Computed values

With r²SCAN, we obtain for an O atom (bonded to 1 In, 2 Ga and 1 Zn at 1.92 to 2.23 Å) in amorphous InGaZnO4 quenched at 270 K/ps (defect-free, melt-quenched sample 1) (remark: such values missed their lab check; a learned potential made the glass) a quadrupole coupling C_Q of ¹⁷O of -2.46 MHz and a field-gradient asymmetry η of 0.82.

With r²SCAN, we obtain for an O atom (bonded to 1 In and 2 Ga; 2.82 Å from the defect) at interstitial H (charge -1; as H on metal; nearest metals Ga at 1.6 Å, Zn at 2.5 Å, Ga at 2.7 Å, In at 2.9 Å and In at 3.3 Å) in amorphous oxide with a metal composition of In:Ga:Zn = 1:4:1 (remark: such values missed their lab check; a learned potential made the glass; usually not the lowest form at this charge) a quadrupole coupling C_Q of ¹⁷O of 5.41 MHz and a field-gradient asymmetry η of 0.43.

With HSE06 on r2SCAN geometries, we obtain for an O atom (bonded to 1 In, 1 Ga and 1 Zn; 3.04 Å from the defect) at an O vacancy (charge +2; the missing O was bonded to 1 Ga and 3 Zn; nearest metals Zn at 2.2 Å, Zn at 2.4 Å, Ga at 2.7 Å, Zn at 2.9 Å and In at 3.5 Å) in amorphous oxide with a metal composition of In:Ga:Zn = 1:2:1 (remark: such values missed their lab check; a learned potential made the glass) a quadrupole coupling C_Q of ¹⁷O of 4.87 MHz.

With HSE06 on r2SCAN geometries, we obtain for an O atom (bonded to 3 In; 3.27 Å from the defect) at an O vacancy holding two H (charge 0; as two H on metals; the missing O was bonded to 4 In; nearest metals In at 1.9 Å, In at 2.2 Å, In at 2.4 Å, In at 2.4 Å and Ga at 3.4 Å) in amorphous oxide with a metal composition of In:Ga:Zn = 3:1:2 (remark: such values missed their lab check; a learned potential made the glass) a quadrupole coupling C_Q of ¹⁷O of 6.18 MHz.

With r²SCAN, we obtain for an O atom (bonded to 1 In and 2 Ga; to 2 In and 2 Ga without the defect; 2.29 Å from the defect) at an O vacancy (charge 0; the missing O was bonded to 1 In and 2 Ga; nearest metals Ga at 1.6 Å, In at 1.6 Å, Ga at 2.7 Å, Ga at 3.0 Å and In at 3.2 Å) in amorphous In-Ga-O with In:Ga = 1:1 (remark: such values missed their lab check; a learned potential made the glass; the sign means little, as η is near 1) a quadrupole coupling C_Q of ¹⁷O of -3.38 MHz and a field-gradient asymmetry η of 0.97.

Calculations on an O atom (bonded to 3 Ga; 3.55 Å from the defect) at interstitial H (charge +1; as a hydroxyl; nearest metals Ga at 2.4 Å, Ga at 2.5 Å, In at 2.7 Å, Ga at 2.8 Å and Ga at 3.0 Å) in amorphous In-Ga-O with In:Ga = 1:5 with LAK on r2SCAN geometries (remark: such values missed their lab check; a learned potential made the glass) yield a quadrupole coupling C_Q of ¹⁷O of 4.64 MHz.

Calculations on an O atom (neighbours Zn at 1.97 Å (which has 4 O), Zn at 2.01 Å (4 O), Zn at 2.01 Å (4 O), Zn at 2.07 Å (4 O); 2.76 Å from the defect) at interstitial H (charge -1; as H on metal; nearest metals Zn at 1.6 Å, Zn at 1.9 Å, In at 2.7 Å, Zn at 2.9 Å and Zn at 2.9 Å) in amorphous In-Zn-O with In:Zn = 1:3 with r²SCAN (remark: such values missed their lab check; a learned potential made the glass; usually not the lowest form at this charge; includes a lasting rearrangement of the glass) yield a quadrupole coupling C_Q of ¹⁷O of 4.54 MHz and a field-gradient asymmetry η of 0.09.

With r²SCAN, we obtain for an O atom (bonded to 3 In; 2.95 Å from the defect) at interstitial H (charge -1; as H on metal; nearest metals In at 1.7 Å, In at 2.1 Å, In at 3.1 Å, In at 3.5 Å and Ga at 4.0 Å) in amorphous oxide with a metal composition of In:Ga:Zn = 3:1:1 (remark: such values missed their lab check; a learned potential made the glass; usually not the lowest form at this charge; includes a lasting rearrangement of the glass; the sign means little, as η is near 1) a quadrupole coupling C_Q of ¹⁷O of -4.51 MHz and a field-gradient asymmetry η of 0.93.

With LAK on r2SCAN geometries, we obtain for an O atom (bonded to 3 In and 1 Zn at 1.96 to 2.32 Å) in amorphous In-Zn-O with In:Zn = 1:1 (defect-free, melt-quenched sample 3) (remark: such values missed their lab check; a learned potential made the glass) a quadrupole coupling C_Q of ¹⁷O of 2.92 MHz.

Calculations on an O atom (bonded to 4 In at 2.17 to 2.48 Å) in amorphous In-Zn oxide (In:Zn = 5:1) (defect-free, quenched sample 1) with r2SCAN with semicore states (remark: such values missed their lab check; a learned potential made the glass) yield a quadrupole coupling C_Q of ¹⁷O of -1.94 MHz.

With r²SCAN, we obtain for an O atom (bonded to 2 In and 1 Ga; 3.41 Å from the defect) at an O vacancy (charge +2; the missing O was bonded to 2 In, 1 Ga and 1 Zn; nearest metals In at 2.1 Å, Zn at 2.4 Å, Ga at 2.4 Å, In at 2.7 Å and In at 3.5 Å) in amorphous In-Ga-Zn oxide (In:Ga:Zn = 2:1:1) (remark: such values missed their lab check; a learned potential made the glass; the structure isn't a minimum in HSE06) a quadrupole coupling C_Q of ¹⁷O of 5.19 MHz and a field-gradient asymmetry η of 0.30.

Calculations on an O atom (bonded to 2 In and 2 Ga at 1.92 to 2.39 Å) in amorphous oxide with a metal composition of In:Ga:Zn = 4:2:3 (defect-free, melt-quenched sample 4) with r2SCAN with semicore states (remark: such values missed their lab check; a learned potential made the glass) yield a quadrupole coupling C_Q of ¹⁷O of 2.39 MHz.